Compound  Space group  System  Theory  Work function [eV]
MoReB  Fmmm  (131) surface  DFT (r2SCAN)  4.9
MoSiZr  Pnma, #62  (0 0 1) surface plane  DFT (r2SCAN)  4.1
InMgSc  P3m1, #156  (11-20) surface plane  DFT (r2SCAN)  3.9
BaSn  Cmcm, #63  (0 1 0) surface plane  DFT-PBE  1.9
LaRh3B  Pm-3m  (110) surface  DFT (r2SCAN)  3.3
CsCl-type InLa  -  (1 1 0) surface plane  DFT (r2SCAN)  3.0
Ni2ScZn  Fm-3m, #225  (1 1 0) surface plane, treated as non-magnetic  DFT (r2SCAN)  3.9
Pd2ScSi2  I4/mmm, #139  (1 1 2) surface plane  DFT (r2SCAN)  4.6
B2C2Y  P4/mbm, #127  (0 0 1) surface plane  DFT (r2SCAN)  2.9
Au2Ga2Y  I4/mmm, #139  (1 0 3) surface plane  DFT (r2SCAN)  4.1
NbRe2Sb  Fm-3m, #225  (1 0 0) surface plane  r2SCAN+rVV10  4.6
Pd2ZnAl2  P-3m1  (0001) surface  DFT (r2SCAN)  4.4
La2Sb  I4/mmm, #139  (1 1 2) surface plane  DFT-PBE  2.9
BMoNb  Cmcm, #63  (1 5 0) surface plane  DFT (r2SCAN)  4.5
ZnZr3  Pm-3m, #221  (1 1 0) surface plane  DFT (r2SCAN)  3.8
NiSiTh  I41md, #109  (1 1 0) surface plane, treated as non-magnetic  DFT (r2SCAN)  3.5
AuCu3-type Sn3Y  -  (2 2 1) surface plane  DFT (r2SCAN)  3.9
Co2HfSi2  I4/mmm, #139  (1 0 3) surface plane, treated as non-magnetic  DFT (r2SCAN)  4.5